{"formula": "reaction Ru(acac)2(CO)2* → Ru(acac)2(CO)* + CO* on Al-terminated RuAl(100) precovered with 14.9 Al per nm²", "case": "1.61 nm² cell, acac: acetylacetonate", "xc": "r2SCAN+rVV10//rev-vdW-DF2", "remark": "the same calculation in rev-vdW-DF2 missed its lab check on clean surfaces' barriers; the program warned about an electronic state; an adsorbed state may be short-lived; the layer is metastable", "activation energy from the adsorbed reactant [eV]": 1.07}
{"formula": "polar Pca2_1 ZrO2(001) slab between the (110) faces of two molybdenum electrodes shorted together", "case": "8 cation planes thick, bcc Mo strained to fit the film, abrupt single-domain model, polarization counted from cubic fluorite, with 1/2 O added for each outermost cation at its top interface, polarized away from the top interface", "xc": "PBEsol on r2SCAN+rVV10 geometries", "remark": "the same calculation in HSE06 missed its lab check", "n-type SBH (polarization away from the interface) [eV]": 1.04, "electron Schottky barrier height with polarization pointing toward the interface [eV]": 1.23, "hole barrier Φh at the interface with negative bound polarization charge [eV]": 2.79, "hole SBH at the interface on the head side of the polarization vector [eV]": 2.60}
{"formula": "zirconium orthosilicate", "sg": "I4_1/amd, no. 141", "case": "aluminum–hydrogen defect pair (Al_Si–H_i), defect charge of 0", "xc": "r2SCAN", "Bader charge of one Zr atom 3.8 Å from the defect center [e]": 2.75, "Bader charge of one Zr atom 4.4 Å from the defect center [e]": 2.74, "Bader charge of one O atom 4.9 Å from the defect center [e]": -1.47}
{"formula": "ordered Hf0.5Zr0.5O2", "sg": "Cmmm, no. 65", "case": "barium dopant on a hafnium site (Ba_Hf)", "xc": "DD-RSH-CAM", "E(−/2−) - E_VBM [eV]": 1.72, "E_CBM - E(−/2−) [eV]": 4.80}
{"formula": "a-InGaZnO (In:Ga:Zn = 2:3:1)", "case": "O atom (neighbours Ga at 1.84 Å (which has 4 O), Zn at 2.02 Å (4 O), In at 2.04 Å (5 O)), quenched sample no. 1, free of defects, convolved with a 1 eV broadening function, energies calibrated on the observed peak of ZnO", "xc": "r2SCAN with a full core hole", "remark": "not checked against measurements; a learned potential made the glass", "X-ray absorption cross-section σ at O K-edge peak 1 of 3 [Mb]": 0.99, "O K-edge XAS intensity at the top of peak 2 of 3 (as a cross section) [Mb]": 0.60, "O K-edge XAS peak height (absolute cross section, 3rd of 3 peaks) [Mb]": 0.56}
{"formula": "baddeleyite-type hafnia", "case": "oxygen divacancy (Va_O–Va_O), 4-fold Hf-coordinated O site (mean distance 2.20 Å) and 3-fold Hf-coordinated O site (mean distance 2.08 Å), total magnetic moment 1 μB for q = +1 and 0 μB for q = 0", "xc": "HSE06", "total mass-weighted distortion ΔQ (+1/0) [amu^½ Å]": 3.01, "maximum ionic displacement between the +1 and 0 charge states [angstrom]": 0.15}
{"formula": "tantalum mononitride", "sg": "P-6m2, no. 187", "case": "free-standing (0001) slab, 1.3 nm thick,, conduction along [1-100] at 300 K, ordered array of 6.7 oxygen adatoms per nm² on the upper face of 9 atomic layers ending in tantalum on both sides", "xc": "r2SCAN", "remark": "not checked against measurements; a slightly lower magnetic state may exist", "Sharvin conductance per unit width with EF shifted by -0.2 eV [G₀/nm]": 8.64, "Sharvin conductance per unit width with EF shifted by -0.1 eV [G₀/nm]": 8.53, "Sharvin conductance per unit width with EF shifted by +0.1 eV [G₀/nm]": 6.55, "Sharvin conductance per unit width with EF shifted by +0.2 eV [G₀/nm]": 5.40}
{"formula": "Ru", "sg": "P63/mmc", "case": "N-P pair (interstitial N and P on Ru's site), 96-site supercell", "xc": "r2SCAN", "remark": "not checked against measurements; the interaction reaches far, so further shells and periodic images may matter; only an order of magnitude, with no vibrational entropy", "log10 of the equilibrium association constant K = [XY]/([X][Y]) in dilute solution at 100 °C (pair and free-solute concentrations per host atom)": 15.9, "log10 of the equilibrium association constant K = [XY]/([X][Y]) in dilute solution at 400 °C (pair and free-solute concentrations per host atom)": 8.9}
{"formula": "gaseous GaCl(OH)", "case": "name: chloro(hydroxo)gallium", "xc": "binary-encounter-Bethe (BEB) theory on Hartree-Fock orbitals with an ωB97M-V threshold", "remark": "this method missed its lab check", "maximum total electron-impact ionization cross section [Å²]": 7.66}
{"formula": "silver interstitial in amorphous GeSe2", "case": "Fermi level at the middle of the band gap", "xc": "HSE06 on r2SCAN geometries", "remark": "not checked against measurements; a learned potential made the glass; no lower charge was tried; the guest binds to a flaw of the glass in some cells", "ground-state charge state [e]": -1}
{"formula": "zirconium(IV) sulfide", "sg": "P-3m1, no. 164", "case": "1T polytype, uniaxial tension along [0001], all other stress components relaxed", "xc": "r2SCAN+rVV10", "remark": "not checked against measurements", "engineering tensile strain at peak stress [%]": 10}
{"formula": "the aqueous reaction S(O)2(OH)(OOH) + [SiH2(OH)(BH3)]⁻ → H2SO4 + [SiH2(OH)(OBH3)]⁻", "case": "undissociated molecules at 1 mol/L in pure water, no explicit solvent", "xc": "DLPNO-CCSD(T)/CBS//B3LYP-D4 plus ωB97M-V/SMD solvation", "remark": "checked against only a few measurements", "reaction free energy at 25 °C [kJ mol⁻¹]": -508.9}
{"formula": "lead-doped R3m InGaZnO4 with a dopant concentration of 1.4×10²¹ cm⁻³ (11.1% of the gallium sites)", "case": "Ga/Zn layer-ordered crystal, periodic neutral dopants, pristine r2SCAN cell, no SOC", "xc": "HSE06 on r2SCAN geometries", "remark": "not checked against measurements; the conduction band edge is ill-defined", "shift ΔE of the lowest CBM-derived majority-spin level upon doping [eV]": -1.372, "percentage spectral weight in the lowest-lying majority-spin level of the split conduction band bottom [%]": 51, "change in energy on doping of the second-lowest component of the split majority-spin conduction band edge [eV]": 0.761, "w2 of the split conduction band minimum (majority spin) [%]": 48}
{"formula": "monoclinic zirconium dioxide", "sg": "P2_1/c, no. 14", "case": "tungsten dopant on a zirconium site (W_Zr), charge -1, spin 3/2, about C1 symmetry, nucleus: Zr with 7 O at 2.05 to 2.27 Å, 3.18 Å from the atom with the most spin", "xc": "r2SCAN on HSE06 geometries", "remark": "hardly checked against measurements for such a metal; the isotropic part lacks core polarization; in a test radical the isotropic part was over 25% off the all-electron value", "⁹¹Zr anisotropic hyperfine coupling constant b (A∥ = a + 2b) [MHz]": -0.24}
{"formula": "H3PO4-mediated Si–N bond cleavage in the SiF3-N(SiH3)2 cluster model of SiN_x in water", "case": "2 additional explicit water molecules, 1 M etchant, associative mechanism", "xc": "r2SCAN-D4/SMD//B3LYP-D4", "remark": "this method missed its lab check; the change with temperature is unreliable; ωB97M-V's Si-N barriers are far below those from measured etch rates", "common logarithm of the transition-state theory (TST) rate per bond per second in 1 molar etchant at 80 °C": 5.4, "common logarithm of the transition-state theory (TST) rate per bond per second in 1 molar etchant at 160 °C": 5.2}
{"formula": "wurtzite gallium(III) nitride", "sg": "P6_3mc, no. 186", "case": "manganese–vacancy defect pair (Mn_Ga–Va_Ga), charge +2, spin 5/2, about Cs symmetry, nucleus: Mn with 4 N at 1.68 to 1.87 Å, part of the defect and with the most spin", "xc": "PBEsol on HSE06 geometries", "remark": "not checked against measurements; a state with opposed spins is lower; the ground state is unsure; not a gapped ground state in this method; the sign means little, as η is near 1", "CQ(⁵⁵Mn) [MHz]": 19.4}
{"formula": "CoCl2(10-14) with a single CoCl2 unit added", "case": "ligand transfer Cl* + Hacac → acac* + HCl, which hands acac to the added Co atom (originally bonded to 4 Cl), 1.49 nm^2 surface supercell", "xc": "RPBE//r2SCAN+rVV10", "remark": "r2SCAN+rVV10 missed its lab check on barriers; a higher saddle may lie on the way", "activation energy from the adsorbed state [eV]": 0.81, "transition-state energy relative to the separated reactants [eV]": 0.39, "reverse reaction barrier with the products still adsorbed [eV]": 0.39, "overall activation energy with desorption included, taken as the largest climb from any state to a later one [eV]": 0.81}
{"formula": "quartz (silicon dioxide)", "sg": "P3_221, no. 154", "case": "carbon–phosphorus defect pair (C_O–P_Si), N↑ − N↓ equivalent to 2 μB at q = +1 and 1 μB at q = 0", "xc": "DD-r2SCAN", "total mass-weighted distortion ΔQ (+1/0) [amu^½ Å]": 1.74, "maximum ionic displacement between the +1 and 0 charge states [angstrom]": 0.20}
{"formula": "(Sc, Cl)-codoped ZrO2 in the antipolar Pbca structure (6.25% cation and 3.12% anion substitution, respectively)", "case": "cell and ions relaxed to zero stress, single Zr30Sc2O62Cl2 SQS cell", "xc": "r2SCAN+rVV10", "remark": "not checked against measurements", "energy relative to the polar orthorhombic Pca2_1 phase [meV per formula unit]": -17.1}
{"formula": "amorphous In-Ga oxide (In:Ga = 1:5)", "case": "O atom (neighbours Ga at 1.88 Å (which has 5 O), Ga at 2.01 Å (5 O), In at 2.23 Å (5 O), In at 2.65 Å (6 O)), defect-free, quenched sample 5, 1 eV broadening, energy scale calibrated to ZnO's measured peak", "xc": "r2SCAN with half a core hole", "remark": "not checked against measurements; a learned potential made the glass", "X-ray absorption cross-section σ at O K-edge peak 1 of 3 [Mb]": 1.22, "O K-edge XAS intensity at the top of peak 2 of 3 (as a cross section) [Mb]": 0.99, "O K-edge XAS peak height (absolute cross section, 3rd of 3 peaks) [Mb]": 0.93}
{"formula": "AlTi2N", "sg": "P6_3/mmc, no. 194", "case": "MAX phase, shear on the (0001) plane in the [1-100] direction, all other stress components relaxed", "xc": "RPBE", "true (Cauchy) shear stress when sheared by 1.4% [GPa]": 1.71, "true (Cauchy) shear stress when sheared by 3.5% [GPa]": 4.20, "true (Cauchy) shear stress when sheared by 7% [GPa]": 7.92, "true (Cauchy) shear stress when sheared by 8.8% [GPa]": 9.40, "true (Cauchy) shear stress when sheared by 10.5% [GPa]": 10.5, "true (Cauchy) shear stress when sheared by 12.2% [GPa]": 11.0}
{"formula": "atomic H on the (110) facet of CoAl terminated by both Al and Co, precovered with 14.3 Al per square nanometre", "case": "cell cross-section 0.91 nm^2", "xc": "rev-vdW-DF2", "remark": "this method missed its lab check on clean surfaces", "E_f [reference species: H2(g)] [eV]": -0.45, "shift in adsorption energy vs. the clean surface (positive if weaker) [eV]": 0.29}
{"formula": "AlSb", "sg": "F-43m", "case": "interstitial Ag", "xc": "HSE06", "remark": "a lower state may be missing; the guest may have taken a host atom's site; spin-orbit coupling matters here, and is left out; less sure for a partly filled d or f shell; a charge may not be stable; this method missed its lab check", "E(0/−) - E_VBM [eV]": 1.37, "E_CBM - E(0/−) [eV]": 0.39}
{"formula": "iridium interstitial in amorphous InGaZnO4", "case": "q = +3, average of the lowest-energy sites of the cells", "xc": "r2SCAN", "remark": "this method missed its lab check; a learned potential made the glass; charge or spin leaves the guest in some cells", "nearest-neighbour distance from Ir [angstrom]": 2.00}